Computed values

Crystal & Case & Functional & Remark & Standard deviation over sites at the top of the valence band of the formation energy (charge +2) [eV] \\
\hline
self-trapped holes (a peroxide at charge +2) in amorphous In-Ga-Zn oxide (In:Ga:Zn = 1:3:6) & Fermi level at the conduction band minimum, against the perfect film & r2SCAN meta-GGA & a learned potential made the glass; not checked against measurements, and a related check on crystals missed & 0.42 \\
+2 charged peroxide defect (self-trapped holes) in amorphous In$_{2}$O$_{3}$ & Fermi level at the conduction band minimum, against the perfect film & DD-PBE0 & a learned potential made the glass; not checked against measurements, and a related check on crystals missed & 0.12 \\
peroxide defect formed by hole self-trapping (charge state +2) in a-InGaZnO$_{4}$ (cooling rate 270 K/ps) & Fermi level at the conduction band minimum, against the perfect film & r2SCAN meta-GGA & a learned potential made the glass; not checked against measurements, and a related check on crystals missed & 0.21 \\